Q: What does SevenNet-0 (machine-learned potential) give for rhombohedral BaSbO3 (R-3) (under biaxial strain of -1.5% in the (11-20) plane)?
A: The energy relative to the unstrained cell is 4.176 meV/atom and the mean in-plane stress, positive in tension is -2.858 GPa.